{"formula": "polar orthorhombic (Pca21) Hf0.5Zr0.5O2 with Mg on 3.12% of the cation sites and Ta on 6.25% of the cation sites", "case": "stress-free, one quasi-random Zr15Hf14Ta2MgO64 cell, uniform polarization reversal with oxygen crossing the cation planes, through Pbcm", "xc": "DFT-LDA", "remark": "not checked against measurements", "ferroelectric switching energy barrier [meV per formula unit]": 144.4, "ΔE(reversed − initial), same dopant site occupancy [meV per formula unit]": -1.0, "c-axis spontaneous polarization, half the polarization change on switching [μC/cm²]": 67.3}
{"formula": "wurtzite AlN with In on 16.7% of the cation sites and La on 16.7% of the cation sites", "case": "stress-free, one quasi-random Al32In8La8N48 cell, uniform polarization reversal through the layered hexagonal structure", "xc": "GGA-PBEsol", "remark": "not checked against measurements", "ferroelectric switching energy barrier [meV per formula unit]": 286.8, "ΔE(reversed − initial), same dopant site occupancy [meV per formula unit]": -0.3, "c-axis spontaneous polarization, half the polarization change on switching [μC/cm²]": 116.7}
{"formula": "oxygen-deficient ferroelectric o-phase Hf0.5Zr0.5O2 (Pca2_1), uncompensated, O-site vacancy fraction 1.56%", "case": "(001) film, 0% biaxial strain, Hf16Zr16O63 SQS cell, homogeneous polarization switching via Pbcm with O crossing the cation planes", "xc": "GGA-PBEsol", "remark": "not checked against measurements", "ferroelectric switching energy barrier [meV per formula unit]": 143.0, "ΔE(reversed − initial), same dopant site occupancy [meV per formula unit]": -0.1, "c-axis spontaneous polarization, half the polarization change on switching [μC/cm²]": 66.1}
{"formula": "Hf0.25Zr0.75O2:Mg (Pca2₁, 6.25% cation-site substitution, 3.12% of O sites vacant for charge balance)", "case": "σ = 0, Zr23Hf7Mg2O62 SQS (one configuration), homogeneous P reversal through P4_2/nmc", "xc": "HSE06 on r2SCAN+rVV10 geometries", "remark": "not checked against measurements", "ferroelectric switching energy barrier [meV per formula unit]": 25.1}
{"formula": "polar orthorhombic (Pca21) Hf0.5Zr0.5O2 with Ge on 3.12% of the cation sites and Ti on 3.12% of the cation sites", "case": "stress-free, one quasi-random Hf15Zr15GeTiO64 cell, lowest unconstrained path found for polarization reversal in 32 formula units", "xc": "HSE06 on r2SCAN+rVV10 geometries", "remark": "not checked against measurements; may be too low; the saddle is unconfirmed", "ferroelectric switching energy barrier [meV per formula unit]": 21.5}
{"formula": "polar orthorhombic (Pca21) Hf0.5Zr0.5O2 with uncompensated vacancies on 3.12% of the O sites", "case": "(111) film at 0% biaxial strain, one quasi-random Hf16Zr16O62 cell, uniform polarization reversal with the polar and spacer layers swapping roles", "xc": "r²SCAN", "remark": "not checked against measurements", "ferroelectric switching energy barrier [meV per formula unit]": 63.6, "ΔE(reversed − initial), same dopant site occupancy [meV per formula unit]": 15.8, "c-axis spontaneous polarization, half the polarization change on switching [μC/cm²]": 52.7}
{"formula": "cation-codoped polar orthorhombic Hf0.5Zr0.5O2 containing Y (6.25% of cation sites) and Ta (6.25% of cation sites)", "case": "(001)-oriented film at +2% biaxial strain, single Hf14Zr14Y2Ta2O64 special quasirandom structure, lowest unconstrained polarization-switching path found for 32 formula units", "xc": "GGA-PBEsol", "remark": "not checked against measurements; the path passes a structure below both polar states; its saddle is one of uniform reversal", "ferroelectric switching energy barrier [meV per formula unit]": 9.9}
{"formula": "wurtzite AlN with Mg on 16.7% of the cation sites and Si on 16.7% of the cation sites", "case": "(0001) film at -2% biaxial strain, one quasi-random Al32Mg8Si8N48 cell, lowest unconstrained path found for polarization reversal in 48 formula units", "xc": "HSE06 on r2SCAN+rVV10 geometries", "remark": "not checked against measurements", "ferroelectric switching energy barrier [meV per formula unit]": 87.3}
{"formula": "Hf0.75Zr0.25O2:Sc (Pca2₁, 12.5% cation-site substitution, 3.12% of O sites vacant for charge balance)", "case": "σ = 0, Hf21Zr7Sc4O62 SQS (one configuration), homogeneous P reversal through P4_2/nmc", "xc": "DFT-LDA", "remark": "not checked against measurements", "ferroelectric switching energy barrier [meV per formula unit]": 22.4, "ΔE(reversed − initial), same dopant site occupancy [meV per formula unit]": 7.9, "c-axis spontaneous polarization, half the polarization change on switching [μC/cm²]": 42.2}
{"formula": "Ca/Ti co-substituted wurtzite Al0.67Sc0.33N with cation-site fractions of 2.08% Ca and 2.08% Ti", "case": "zero stress, single Al30Sc16TiCaN48 SQS, lowest-energy unconstrained switching path found, 48 f.u. reversed", "xc": "HSE06 on r2SCAN+rVV10 geometries", "remark": "not checked against measurements", "ferroelectric switching energy barrier [meV per formula unit]": 64.9}
{"formula": "orthorhombic Pca2_1 Hf0.5Zr0.5O2:La (6.25% of cation sites) with compensating vacancies on 1.56% and additional uncompensated vacancies on 3.12% of the O sites", "case": "σ = 0, Hf15Zr15La2O61 SQS (one configuration), homogeneous P reversal through P4_2/nmc", "xc": "GGA-PBEsol", "remark": "not checked against measurements; the tetragonal structure is distorted", "ferroelectric switching energy barrier [meV per formula unit]": 59.2, "ΔE(reversed − initial), same dopant site occupancy [meV per formula unit]": 45.6, "c-axis spontaneous polarization, half the polarization change on switching [μC/cm²]": 44.9}
{"formula": "cation-codoped polar orthorhombic HfO2 containing Mg (6.25% of cation sites) and Mo (6.25% of cation sites)", "case": "σ = 0, Hf28Mg2Mo2O64 SQS (one configuration), homogeneous P reversal through P4_2/nmc", "xc": "DFT-LDA", "remark": "not checked against measurements; the tetragonal structure is distorted", "ferroelectric switching energy barrier [meV per formula unit]": 58.2, "ΔE(reversed − initial), same dopant site occupancy [meV per formula unit]": -2.3, "c-axis spontaneous polarization, half the polarization change on switching [μC/cm²]": 57.1}